According to DFT-r2SCAN, Pd₃Sr₃Zn₂ (Cmcm, orthorhombic) has an ε1 at 633 nm of -5.9 and an imaginary dielectric function ε2(633 nm) of 14.
According to DFT-r2SCAN, K2GdIrO6 (Fm-3m) has an ε1 at 633 nm of 5.7 and an imaginary dielectric function ε2(633 nm) of 8.1.